Computed values

Formula  Space group  Case  Functional  V/N [Å³ per atom]
ZrNbO₄  R3̄m  -  r2SCAN meta-GGA  10.6
Ru₃Ni₃Ge₂Si₂  Cm  +0.5% (010) biaxial strain  GGA-PBEsol  13.6
La6Sn3O2  I4/mmm  +2.4% biaxial strain in the (001) plane  r2SCAN meta-GGA  30.2
Eu₂MgZnAl₆  C222  +3% (100) biaxial strain  PET-OMat-S (machine-learned potential)  22.6